Simulation summary

SOGGA predicts that tetragonal silver sulfide Ag4S3 (I41/amd) (remark: doubtful: it includes the strain energy of another functional's geometry) has a formation energy of 0.10 eV/atom.
PBEsol gives Hf4Mn2Fe3Co3 (R-3m) a formation energy of -0.36 eV/atom.